DFT results

Sc2IrInO8 (No. 65), point defect In_Sc⁰, 24-atom supercell, elemental reference states
functional: DFT (r2SCAN)
formation energy: 5.22 eV